Calculated properties

According to r2SCAN+rVV10, the ZrIr3(110) (Pm-3m)/Sb2S3(100) (Pnma) interface (remark: this method failed a lab check: work of separation) has an ideal work of separation of 2.41 J/m^2. According to r2SCAN+rVV10 with HSE06 band edges, a Pt(111)/SnO2-ended BaSnO3(001) (cubic perovskite type) stack has an n-SBH of 0.64 eV.